First-principles data

r2SCAN+rVV10 predicts that RbTcCl6 in R-3m has a V_zz at the Rb nucleus of -0.49 ×10²¹ V/m², a (V_xx − V_yy)/V_zz at the Rb site of 0.00, a Rb quadrupolar coupling magnitude of 1.57 MHz, a frequency of the uppermost Rb NQR line of 0.785 MHz, a V_zz at the Tc nucleus of -5.20 ×10²¹ V/m² and a (V_xx − V_yy)/V_zz at the Tc site of 0.00.

r²SCAN predicts that SrNiPd₂Ga₄ in R3̄m, no. 166 has an ε_2^inter(0.5 eV) of 35, an ε_2^inter(0.75 eV) of 48, an ε_2^inter(1 eV) of 26, an ε_2^inter(1.25 eV) of 16, an ε_2^inter(1.5 eV) of 14 and an ε_2^inter(2 eV) of 12.

r²SCAN gives Pd₃AuGa in P1̄, no. 2 a bandgap calculated with spin–orbit coupling (SOC) of 0.00 eV.

r2SCAN+rVV10 gives Cs₃Sm₂HoTe₆ in C2/m, no. 12 a heat of formation of -1.67 eV atom⁻¹.

r2SCAN+U predicts that YFeGe₂O₇ in C2/m, no. 12 has a largest local spin moment inside an integration sphere of 4.01 μ_B.

r2SCAN+rVV10 predicts that Rb₂AgSrCl₅ in Cmc2₁, no. 36 has an energy above the ground-state hull of 22 meV atom⁻¹, a cohesive energy of the solid of 3.62 eV atom⁻¹ and a density ρ of 3.43 g/cm3.

r²SCAN gives Mg₃Ga₈ in Immm, no. 71 a mean Bader charge on magnesium atoms of 1.52 e and a mean Bader charge on gallium atoms of -0.57 e.

r²SCAN gives Ca₂Cu₃AgSb₄ in P4̄m2, no. 115 a heat of formation of -0.42 eV atom⁻¹.

r²SCAN predicts that MgZn₆Ga₈ in R3̄, no. 148 has a n(Zn 3d) per atom summed over filled states of 9.9, a Zn 3d-band center vs. E_F (occupied states) of -7.86 eV, a n(Ga 4s) per atom summed over filled states of 1.5, a Ga 4s-band center vs. E_F (occupied states) of -5.89 eV, a n(Ga 4p) per atom summed over filled states of 2.4 and a Ga 4p-band center vs. E_F (occupied states) of -3.69 eV.

r²SCAN predicts that TiMo₃Mn₂B₄ in Amm2, no. 38 has a n(B 2p) per atom summed over filled states of 2.6 and a B 2p-band center vs. E_F (occupied states) of -4.20 eV.

r²SCAN gives Mg₂InGa₃ in C2/c, no. 15 a mean Bader atomic volume of magnesium of 7.2 Å3, a mean Bader atomic volume of indium of 31.2 Å3 and a mean Bader atomic volume of gallium of 24.5 Å3.

r²SCAN gives Y₆Si₂PSe₃ in C2/m, no. 12 a V_zz at the Si nucleus of 0.11 ×10²¹ V/m², a (V_xx − V_yy)/V_zz at the Si site of 0.04, a V_zz at the P nucleus of 0.59 ×10²¹ V/m² and a (V_xx − V_yy)/V_zz at the P site of 0.88.

r2SCAN+U predicts that CoV₅(PO₄)₆ in P1, no. 1 has a bulk modulus divided by modulus of rigidity of 3.46, a compressional wave velocity of 7.48 km s⁻¹, a shear sound velocity of 3.42 km s⁻¹, an average sound velocity of 3.85 km s⁻¹, a Θ_D of 502 K and an amorphous limit of the lattice thermal conductivity of 1.5 W/(m K).

r2SCAN shifted to the HSE06 gap gives Rb₂Pa(BO₃)₂ in R3̄m, no. 166 an E_onset (direct absorption, α = 1/μm) of 3.75 eV, a calculated absorption onset relative to the band gap of 0.91 eV, an E_onset (direct absorption, α = 10/μm) of 6.97 eV, a coefficient of direct absorption for 589 nm light of 0.00 per μm and an ideal solar cell efficiency for a 0.5 μm thick absorber with direct absorption only of 1.3 %.

r²SCAN gives LiSr₂IO₆ in C2/m, no. 12 a V_zz at the Li nucleus of 0.013 ×10²¹ V/m², a (V_xx − V_yy)/V_zz at the Li site of 0.93, a Li quadrupolar coupling magnitude of 0.013 MHz, a frequency of the uppermost Li NQR line of 0.007 MHz, a V_zz at the Sr nucleus of -1.63 ×10²¹ V/m² and a (V_xx − V_yy)/V_zz at the Sr site of 0.56.

r²SCAN gives YMgPtCu in F-43m an ε_2^inter(3 eV) of 5.4 and an ε_2^inter(5 eV) of 5.4.